Simulation summary

| Crystal | Space group | System | Theory | Remark | Result |
|---|---|---|---|---|---|
| HfO<sub>6</sub>Sn<sub>2</sub> | P-3m1, No. 164 | - | DFT-LDA | - | CBM effective mass 0.26 m0 |
| InAlO3 | R3c | +0.5% biaxial strain in the (10-10) plane | SevenNet-0 (machine-learned potential) | - | strain energy 0.436 meV/atom; mean in-plane normal stress in the tension-positive convention 1.327 GPa |
| HfO<sub>8</sub>TiZr<sub>2</sub> | P2/m, No. 10 | (001) in-plane biaxial strain of +2% | r²SCAN | - | volume per atom 12 Å³ per atom |
| Mg<sub>2</sub>O<sub>6</sub>SiSn | R3, No. 146 | ε_[0001] = -1.5%, uniaxial | GGA-PBEsol | doubtful | hole conductivity effective mass (directional harmonic mean) 2.093 m0 |
| Al<sub>2</sub>GaN<sub>4</sub>Sc | P4/mmm, No. 123 | - | r²SCAN | - | Debye temperature derived from elastic moduli 941.5 K |
| GeO<sub>6</sub>Ti<sub>2</sub> | C2, No. 5 | - | SevenNet-0 (machine-learned potential) | - | volume per atom 18 Å³ per atom |
| GeO<sub>8</sub>SiSn<sub>2</sub> | Pmmm, No. 47 | ε_[100] = -0.8%, uniaxial | GGA-PBE | - | hole conductivity effective mass (directional harmonic mean) 1.651 m0; strain energy 0.716 meV/atom; uniaxial normal stress (compression negative) -2.542 GPa |
| PdSn | Pm-3m, No. 221 | - | TPSS | - | density of states within about 0.2 eV of the Fermi energy 0.452 states/eV per atom; average electron speed at the Fermi level 8.347 10⁵ m/s; total-energy difference E − E_Pnma 124.9 meV/atom |
| Cd2SbBr | P3m1 | - | GGA-PBE | - | volume per atom 37 Å³ per atom |
| AlAsGaP | R3m, No. 160 | +1% biaxial strain in (11-20), no Poisson relaxation | HSE06@PBE | - | calculated smallest direct gap 1.953 eV |
| 211 MAX phase AlCZr<sub>2</sub> | - | - | GGA-PBEsol | - | formation enthalpy -0.7 eV atom⁻¹ |
| tungsten phosphide | P-6m2, No. 187 | - | GGA-PBE | - | density of states within about 0.2 eV of the Fermi energy 0.400 states/eV per atom; average electron speed at the Fermi level 6.565 10⁵ m/s; isotropic shear modulus μ (Hill approximation) 142.3 GPa; modulus of elasticity (Hill average) 356.7 GPa; elastic constant C<sub>11</sub> 369.4 GPa; elastic constant C<sub>12</sub> 134.6 GPa |
| Fe3CoPt3Ni5 | Pmm2 | - | GGA-PBE | - | lattice parameter a 3.687 Å; lattice constant b 3.695 Å; c-axis length 10.98 Å; mass per unit volume 12.27 g/cm3; mean nearest-neighbour (NN) spacing 2.557 Å; d<sub>min</sub>(Fe–first shell) 2.490 Å |
| IrRu5MoW | Amm2, #38 | - | GGA-PBEsol | - | density of states within about 0.2 eV of the Fermi energy 0.842 states/eV per atom |
| B12GeC2 | Cm | +2.4% uniaxial strain along [001] | GGA-PBEsol | - | longest center-to-vertex distance in the Ge coordination polyhedron 2.129 Å; mean transverse strain ε<sub>trans</sub> -0.538 % |
| Al<sub>3</sub>N<sub>7</sub>Sc<sub>4</sub> | R-3m, No. 166 | (0001) in-plane biaxial strain of +1% | GGA-PBEsol | - | hole conductivity effective mass (directional harmonic mean) 0.436 m0; strain energy 3.202 meV/atom; mean in-plane normal stress in the tension-positive convention 5.307 GPa |
| tungsten sulfoselenide | P-6m2, No. 187 | - | DFT-LDA | - | hole conductivity effective mass (directional harmonic mean) 0.770 m0 |
| ZrTiVN3 | P3m1 | - | rev-vdW-DF2 | - | calculated energy gap 0.0 eV |
| MgPt | P2<sub>1</sub>3, No. 198 | - | r²SCAN | - | volume per atom 16 Å³ per atom |
| Fe2Pd3 | I4/mmm | - | r²SCAN | - | calculated energy gap 0.0 eV |
| spinel magnesium indium oxide | Fd-3m, No. 227 | at p = 10 GPa | GGA-PBEsol | - | volume per atom 12 Å³ per atom |
| CsCl-type ruthenium monosilicide | Pm-3m, No. 221 | (110) in-plane biaxial strain of -1.5% | GGA-PBEsol | without LO-TO splitting | highest Γ-point phonon frequency 290 cm⁻¹ |
| CoGe<sub>7</sub>Ti<sub>4</sub> | I-4m2, No. 119 | - | GGA-PBE | - | formation enthalpy -0.4 eV atom⁻¹ |
| Al<sub>3</sub>As<sub>2</sub>Sb | P3m1, No. 156 | - | r²SCAN | without LO-TO splitting | highest Γ-point phonon frequency 375 cm⁻¹ |